Simulation summary

trigonal NbWCN (P3m1) | PBEsol (remark: doubtful: it includes the strain energy of another functional's geometry) | formation energy -0.71 eV/atom
Ni2Si (P-62m) | PET-OMat-S (machine-learned potential) | formation energy -0.54 eV/atom; vs experimental value: Ni2Si (anti-PbCl2 type, low-temperature form, Pnma): formation enthalpy -132 kJ/mol (298 K)
cubic Si3P4 (Fd-3m) | r2SCAN | formation energy -0.01 eV/atom
orthorhombic Zr3NbSe8 (Pmm2) | LDA (remark: doubtful: it includes the strain energy of another functional's geometry) | formation energy -1.10 eV/atom
SrCaCu2S4 (P4/mmm) | SevenNet-l3i5 (machine-learned potential) | formation energy -1.03 eV/atom
tetragonal Sn2PbP2 (P-4m2) | vdW-DF-cx | formation energy 0.07 eV/atom
tetragonal ZrMoSe8 (P422) | SevenNet-l3i5 (machine-learned potential) | formation energy -0.52 eV/atom
Ta2NbSi3C6 (P3m1) | PBE | formation energy 0.02 eV/atom
orthorhombic SrCd2O3 (Cmmm) | PBEsol | formation energy -1.46 eV/atom
RuNiSi2 (P21) | optB88-vdW (remark: doubtful: it includes the strain energy of another functional's geometry) | formation energy -0.44 eV/atom
orthorhombic SnSi2C3 (Imm2) | PBEsol | formation energy 0.12 eV/atom
cubic In4Si3O12 (I-43d) | LDA | formation energy -2.24 eV/atom